With PBE+D3(BJ), we obtain for the O_Cl defect in β-ZrNCl (1 out of 8) a substitutional energy of 1.04 eV.

Calculations on P substituting for Ge (site 2 of 5) in Sn2Si3Ge5 (space group Cm) (1 in 15) with LDA (remark: doubtful: it includes the strain energy of another functional's geometry) yield a substitutional energy of 0.47 eV.

With r²SCAN+D3(BJ), we obtain for the B_Si defect in cubic Si₄C₃Ge (space group P4̄3m) (1 out of 32) a substitutional energy of 1.71 eV.

Calculations on the Al_Si defect (site 4 of 4) in monoclinic titanium tantalum silicide TiTaSi₄ (space group C2) (1 out of 20) with PBEsol (remark: doubtful: it includes the strain energy of another functional's geometry) yield a substitutional energy of -0.17 eV.

With PBEsol, we obtain for the Cl_Te defect in rhombohedral ordered SnS₁.₅Te₀.₅ (space group R3̄m) (1 out of 4) a substitutional energy of -1.19 eV.

Calculations on the Pb_Ga defect in cubic GaAs (1 out of 16) with r2SCAN (remark: doubtful: it includes the strain energy of another functional's geometry) yield a substitutional energy of 1.99 eV.

Calculations on the Al_Si defect (site 1 of 4) in monoclinic GeSi₂N₄ (space group Pm) (1 out of 8) with PBEsol yield a substitutional energy of 1.50 eV.

With PET-OMat-S (machine-learned potential), we obtain for the Te_Br defect in antiperovskite Na₃OBr (1 out of 8) a substitutional energy of 1.79 eV.

With PBE, we obtain for the Ni_Si defect in trigonal tantalum silicide TaSi₂ (space group P3₁12) (1 out of 18) (remark: doubtful: it includes the strain energy of another functional's geometry) a substitutional energy of 0.59 eV.

Calculations on the P_S defect in trigonal WSSe (space group P3̄m1) (1 out of 8) with PBE (remark: doubtful: it includes the strain energy of another functional's geometry) yield a substitutional energy of 1.59 eV.

Calculations on S substituting for Se (next to 3 Cd and 1 Mn) in CdMnSe2 (space group Cm) (1 in 16) with r2SCAN yield a substitutional energy of -0.21 eV.

Calculations on the N_S defect in erlichmanite (OsS₂) (1 out of 32) with PBEsol yield a substitutional energy of 3.27 eV.

With WC, we obtain for the Ga_Ti defect in cubic SrTiO₃ (space group Pm3̄m) (1 out of 8) (remark: doubtful: it includes the strain energy of another functional's geometry) a substitutional energy of 5.96 eV.

With WC, we obtain for the Ge_Si defect (next to 4 Si) in trigonal ordered Sn₀.₂₅Si₀.₇₅ (space group P3̄m1) (1 out of 24) (remark: doubtful: it includes the strain energy of another functional's geometry) a substitutional energy of -0.04 eV.

Calculations on the Zr_Sc defect in rhombohedral ScGaAlInO₆ (space group R3) (1 out of 4) with r²SCAN+rVV10 yield a substitutional energy of 2.12 eV.

With r2SCAN, we obtain for Al substituting for Ge (site 4 of 4) in Pt2GeSi (space group Pm) (1 in 8) a substitutional energy of -1.46 eV.